At the r2SCAN meta-GGA level, LiSr2MnH6 [Fm-3m] shows an energy separation between the two highest valence bands of 0.00 eV.
According to r2SCAN+rVV10, Sc2Se3 (scandium(III) selenide) [P21/m] has an energy separation between the two highest valence bands of 0.01 eV.
According to r2SCAN meta-GGA, BaCe2O6Sr [P21/m] has an energy separation between the two highest valence bands of 0.00 eV.
According to r2SCAN+rVV10, C22H12S4 [C2/c] has an energy separation between the two highest valence bands of 0.00 eV.